Computed values

ordered In<sub>0.5</sub>Ga<sub>0.5</sub>S<sub>0.5</sub>Se<sub>0.5</sub> (space group Cm), -0.75% isotropic strain within the (001) plane by HSE06+D3(BJ) → theoretical energy gap 2.08 eV
ZrVO<sub>4</sub> (space group Pc) by r2SCAN+rVV10 → formation energy from the elements -3.21 eV per atom
ordered Mg<sub>0.5</sub>Zn<sub>0.5</sub>Sr (space group Fm-3m) by WC (remark: without LO-TO splitting) → highest-frequency Γ mode without LO–TO splitting 187 cm⁻¹
Bi<sub>2</sub>STeCl<sub>2</sub> (space group P3m1), -1% uniaxial deformation along [0001] by rVV10 → energy relative to the unstrained structure 0.202 meV/atom, uniaxial stress (tension positive) -0.210 GPa
Cs3Au3P2 (space group R-3m) by HSE06 hybrid DFT → lowest optical phonon frequency at Γ (imaginary shown as negative) 28.70 cm⁻¹
Ta2WMoN4 (space group P3m1) by r2SCAN meta-GGA → average volume per atom 10.4 Å³/atom
AlBP<sub>2</sub> (space group P3m1) by AM05 → theoretical E<sub>g</sub>^dir 1.299 eV
Fr2CuAgTiSe4 (space group C222), on the lattice of Fr2CuAgTiTe4 by r2SCAN meta-GGA → theoretical E<sub>g</sub>^dir 1.841 eV
Cs5AuO2Te (space group P4/mmm) by PBEsol+U (remark: doubtful) → hole effective mass (harmonic mean over directions) 1.665 m0
Zr<sub>2</sub>CoSi<sub>2</sub> (space group C2/m) by rev-vdW-DF2 → density of electronic states g(E) within roughly 0.2 eV on either side of the Fermi level 0.720 states/eV per atom
BeZn4S3Te2 (space group R3m) by r2SCAN+D3(BJ)-ATM → theoretical energy gap 0.98 eV
LaCu4Ag2 (space group I4/mmm) by PET-OMAD-S (machine-learned potential) → elastic tensor component C<sub>44</sub> 16.62 GPa, Poisson's ratio (Voigt–Reuss–Hill average) 0.371, polycrystalline longitudinal elastic wave velocity v<sub>l</sub> 3.916 km s⁻¹, S-wave velocity of the polycrystalline material 1.776 km s⁻¹, Debye temperature from elastic constants 235.6 K